Simulation summary

Compound  Symmetry  Case  Functional  Remark  Surface energy [J/m2]
Fe5Al4(210) surface  I4/mmm  -  DFT (r2SCAN)  -  2.0
KNaVMoO6(111) surface  P4/nmm  -  DFT (r2SCAN)  -  0.8
Mo2O3(01-12) surface  R-3c  -  r²SCAN+U  -  1.5
MnV5N3(131) surface  Cm  -  DFT (r2SCAN)  -  2.0
Ti4ON4(110) surface  I4/m  -  DFT (r2SCAN)  -  1.6
Be4Ni3Al5O16(101) surface  P1  -  DFT (r2SCAN)  may be polar  1.8
La2Be2GeSi(013) surface  Imm2  -  DFT (r2SCAN)  -  1.2
Mn3Ir4Ge  P-6m2  (20-21) surface  DFT (r2SCAN)  -  2.0
Zn6FeGaO9  P63/mmc  (0001) surface  r²SCAN+U  may be polar  1.2
BiHg3Se3SBr(0001) surface  P63mc  another cut  r²SCAN+rVV10  may be polar  0.3
Co2Al2Si(102) surface  P-4c2  no spin  DFT (r2SCAN)  -  1.7
Ca2SnS4  Cmmm  (010) surface  r²SCAN+rVV10  -  0.5
Sc4In2O9(01-11) surface  P-3c1  -  DFT (r2SCAN)  -  1.6
Zr3Mn3GaSn4  P63/mmc  (10-11) surface  DFT (r2SCAN)  -  1.3
GaTi2SbO8(20-1) surface  P2/c  -  DFT (r2SCAN)  -  1.3
Zr4TaWTc4C5(001) surface  Pma2  -  DFT (PBEsol)  -  2.0